With r²SCAN-D4//ωB97X-D3(BJ), we obtain for gas-phase Mo(CO)(N<sub>2</sub>) fragmentation yielding Mo(CO) and N<sub>2</sub> (remark: not checked against measurements; a ground state's spin is unsure) a BDE at 0 K of 1.02 eV. With ωB97M-V//ωB97X-D3(BJ), we obtain for the vapor-phase elimination of atomic Cl from GeClI to give GeI (remark: not checked against measurements) a BDE at 0 K of 3.94 eV. Calculations on the gas-phase dissociation SH(NEt2) → S(NEt2) + H with B2GP-PLYP-D3(BJ)//ωB97X-D3(BJ) (remark: not checked against measurements) yield a BDE at 0 K of 2.77 eV. With PBE0-D3(BJ)//ωB97X-D3(BJ), we obtain for gas-phase V(NH<sub>2</sub>)<sub>4</sub> fragmentation yielding V(NH<sub>2</sub>)<sub>3</sub> and NH<sub>2</sub> (remark: not checked against measurements) a BDE at 0 K of 3.19 eV. With B2GP-PLYP-D3(BJ)//ωB97X-D3(BJ), we obtain for the gas-phase dissociation Ti(NMe2)4 → Ti(NMe2)3 + NMe2 (remark: not checked against measurements) a BDE at 0 K of 3.64 eV. With ωB97M-V//ωB97X-D3(BJ), we obtain for gas-phase BCl(NH<sub>2</sub>)<sub>2</sub> fragmentation yielding BCl(NH<sub>2</sub>) and NH<sub>2</sub> (remark: not checked against measurements) a BDE at 0 K of 5.59 eV. Calculations on the gas-phase dissociation W(CO)5(NCMe) → W(CO)5 + MeCN (NCMe: acetonitrile) with ωB97M-V//ωB97X-D3(BJ) (remark: not checked against measurements) yield a BDE at 0 K of 1.46 eV. With r²SCAN-D4//ωB97X-D3(BJ), we obtain for the gas-phase dissociation SiMe2(OH) → SiMe2 + OH (remark: not checked against measurements) a BDE at 0 K of 4.51 eV. With B2GP-PLYP-D3(BJ)//ωB97X-D3(BJ), we obtain for the gas-phase dissociation TiCp(OH)2 → Ti(OH)2 + Cp (remark: not checked against measurements) a BDE at 0 K of 4.06 eV. Calculations on the vapor-phase elimination of atomic Br from NiBr<sub>2</sub> to give NiBr with B2GP-PLYP-D3(BJ)//ωB97X-D3(BJ) (remark: not checked against measurements) yield a BDE at 0 K of 2.63 eV. With ωB97M-V//ωB97X-D3(BJ), we obtain for the vapor-phase elimination of atomic H from OsH<sub>3</sub> to give OsH<sub>2</sub> (remark: not checked against measurements) a BDE at 0 K of 2.97 eV. Calculations on the gas-phase dissociation SbOBr → SbBr + O with ωB97M-V//ωB97X-D3(BJ) (remark: not checked against measurements) yield a BDE at 0 K of 4.28 eV. Calculations on the gas-phase dissociation SnCl(OEt) → SnCl + OEt with r²SCAN-D4//ωB97X-D3(BJ) (remark: not checked against measurements; a structure keeps a stray imaginary mode) yield a BDE at 0 K of 3.29 eV. With B2GP-PLYP-D3(BJ)//ωB97X-D3(BJ), we obtain for gas-phase Ge(OAc)<sub>2</sub> fragmentation yielding Ge(OAc) and OAc (remark: not checked against measurements) a BDE at 0 K of 4.16 eV. Calculations on the gas-phase dissociation TeHMe → TeH + CH3 with PBE0-D3(BJ)//ωB97X-D3(BJ) (remark: not checked against measurements) yield a BDE at 0 K of 2.20 eV. With CCSD(T)//ωB97X-D3(BJ), we obtain for the gas-phase dissociation HfCl2(NH2) → HfCl2 + NH2 (remark: not checked against measurements; spin-contaminated) a BDE at 0 K of 4.48 eV.